Computed values

According to hybrid DFT (HSE06), the complex formed by a Fe-for-Ga substitution and a Ge-for-Ga substitution (FeGa–GeGa) in gallium nitride (charge 0, spin 2, about C1 symmetry, nucleus: N with 1 Ge at 1.83 Å, 2 Ga at 1.95 Å and 1 Fe at 2.10 Å, 2.1 Å from the atom with the most spin) has a net p-electron spin within the atom's projector augmented-wave sphere of 0.020 electrons.